Cu2SbTe3 (space group Cc), (010) surface, 14.7 Å film; HSE06; theoretical bandgap energy 0.00 eV
Ca2Pt4Ga3Al (space group P-4m2), neutral calcium monovacancy, vs. pure elements, 30 atoms/cell; rev-vdW-DF2 (remark: doubtful: it includes the strain energy of another functional's geometry); defect formation enthalpy ΔH_f 3.32 eV
Rb2NbCl6 (space group Fm-3m), bismuth incorporated on the niobium sublattice, substitution level 1/4; optB88-vdW (remark: doubtful: the average over energy may be far from the value at the Fermi level itself, and can even change the other way); density of electronic states g(E) within roughly 0.4 eV on either side of the Fermi level 0.627 states/eV per atom
LaRhGa (space group P4/nmm), (100) facet, 6.4 Å thick film; mBEEF; density of electronic states g(E) within roughly 0.2 eV on either side of the Fermi level 0.681 states/eV per atom
Ta2V3W (space group R-3m); HISS+SOC; density of electronic states g(E) within roughly 0.4 eV on either side of the Fermi level 0.397 states/eV per atom
Sr2Pd3InSn4 (space group P-4m2), neutral Sn vacancy (site 1 of 3), 30-atom cell; HSE06; density of electronic states g(E) within roughly 0.4 eV on either side of the Fermi level 0.401 states/eV per atom
SrMg5In2 (space group Immm), neutral antisite magnesium on the indium sublattice, vs. pure elements, 24 atoms/cell; r2SCAN+D3(BJ) (remark: doubtful: it includes the strain energy of another functional's geometry); defect formation enthalpy ΔH_f 1.20 eV
KBaSb (space group P63/mmc), (11-20) facet, 11.9 Å thick film; r²SCAN; surface energy per unit area 0.45 J/m²
LuCoO3 perovskite, (100) facet, 10.8 Å thick film; r²SCAN; EA 4.73 eV
Hf5GaSb3 (space group P63/mcm), aluminum incorporated on the gallium sublattice, substitution level 1/4; r²SCAN; a 8.591 Å; unit-cell edge length c 5.759 Å; average nearest-neighbor distance at the 8-coordinate dopant site 2.769 Å; ΔV/V (per-atom volumes) 0.145 %
K3ScH5F (space group P1); HSE06 (remark: doubtful); directional harmonic mean hole mass ⟨1/m_h*⟩⁻¹ 2.039 mₑ
AlIn5Sb6 (space group P31m); PET-OMAD-S+D3(BJ) (machine-learned potential); incompressibility 48 GPa
Hf2Co4Ga3 (space group C2/m); PBEsol+DMFT; largest paramagnetic-state d-shell local moment at long times 0.464 Bohr magnetons; max. d-shell μ_inst 1.456 Bohr magnetons; quasiparticle mass enhancement 1/Z 1.754
MgBeCd2Te4 (space group Cm), (010) facet, 4.4 Å thick film; r²SCAN; surface energy per unit area 0.23 J/m²
K2LaO6I (space group Fm-3m), nitrogen incorporated on the oxygen sublattice, doped with 16.7% nitrogen; r2SCAN0; theoretical width of the largest electronic gap close to E_F 2.014 eV; theoretical ε(lowest unoccupied) − ε(highest occupied) 0.000 eV; total magnetic moment per cell 1 Bohr magnetons; largest local spin magnetic moment μ_spin 0.646 Bohr magnetons
Nb4C2SiGe (space group P-6m2); HSE06 (remark: doubtful: it includes the strain energy of another functional's geometry); ΔE_f -0.68 eV atom⁻¹
Ag2V3S6Se (space group P-62m); LDA; density of electronic states g(E) within roughly 0.4 eV on either side of the Fermi level 0.481 states/eV per atom
Li2ThTl2S4 (space group C2/m), neutral antisite sulfur on the thallium sublattice, vs. pure elements, 36 atoms/cell; r²SCAN; defect formation enthalpy ΔH_f 2.26 eV
Zn4SeTeS2 (space group Cm); GGA-PBEsol; longitudinal acoustic velocity (polycrystalline average) 4.545 km s⁻¹; aggregate shear-wave velocity V_S 2.387 km s⁻¹; Debye temperature (elastic) 283.3 K
Ca3In2As4 (space group C2/m); GGA-PBEsol; ΔE_f -0.78 eV atom⁻¹
TiIr2Cu (space group P4/mmm), neutral iridium monovacancy, 32 atoms/cell; AM05; density of electronic states g(E) within roughly 0.4 eV on either side of the Fermi level 0.709 states/eV per atom
In4AlGaF12 (space group C2/m); PET-MAD-S 1.6 (machine-learned potential); Debye temperature (elastic) 305.9 K
Hf4TiS4Se6 (space group P3m1); HSE12; theoretical width of the largest electronic gap close to E_F 0.866 eV; theoretical ε(lowest unoccupied) − ε(highest occupied) 0.866 eV
AuCoO2 (space group R-3m), (11-20) surface, 10.0 Å film; GGA-PBEsol (remark: doubtful); surface energy per unit area 1.46 J/m²
KTlCl4 (space group I41/a), (001) surface, 7.5 Å film; r²SCAN; ionization potential 8.02 eV
Pt2BiSb (space group P-6m2), neutral O interstitial, 32-atom cell, from the pure elements; r²SCAN; defect formation enthalpy ΔH_f -0.12 eV
Au2Al (space group Cmc21), (010) facet, 17.7 Å thick film; HSE06 (remark: doubtful: it includes the strain energy of another functional's geometry); surface energy per unit area 1.19 J/m²
CsPbAs (space group R3m), (010) facet, 10.9 Å thick film; r²SCAN; EA 2.37 eV
Pt4Ni4Ga, (100)-oriented film, ≈8-Å-thick layer with the outermost Ni substituted by Au, indices in the ordered crystal's lattice basis; r²SCAN; work function φ 5.11 eV
Li2TlAsSe2S2 (space group Fmm2); SevenNet-0 (machine-learned potential) (remark: doubtful: it relaxed to a cell whose proportions differ from the given one's by over 8%); aggregate shear-wave velocity V_S 1.211 km s⁻¹; Debye temperature (elastic) 139.8 K
In2GaAlN4 (space group P-42m), neutral Al-on-Ga antisite, 32-atom cell, from the pure elements; r²SCAN; defect formation enthalpy ΔH_f -1.87 eV
Sc3CP (space group Cmcm); GGA-PBEsol; lowest zone-centre optic mode frequency (negative when imaginary) 135.5 cm⁻¹